{"formula": "an N vacancy with added H near the interface of Si3N4 on the polar faces of GaN", "case": "1.4 Å into the amorphous Si3N4 from interface 2, the N face, (000-1), of GaN against Si3N4", "xc": "r²SCAN", "remark": "one site in one model; one charge is only metastable; the passivant doesn't stay bonded at the defect; its depth differs with its charge; the same calculation in HSE06 missed its lab check", "(+2/+1) charge transition level above the VBM of GaN [eV]": 3.60}